First-principles data

DFT (r2SCAN) gives PbHgS2 (Pmn21) (at p = 1 GPa) a cell length a of 4.157 Å, a cell length b of 11.78 Å, a c lattice constant of 4.364 Å, a crystallographic density D_x of 7.338 g/cc, a mean nearest-neighbour distance of 2.577 Å and a mean bond length between the Hg site and its 3 nearest neighbours of 2.504 Å.
LC-ωPBE predicts that SiTe2 (I-42d) has a calculated direct gap E_g,dir of 6.590 eV.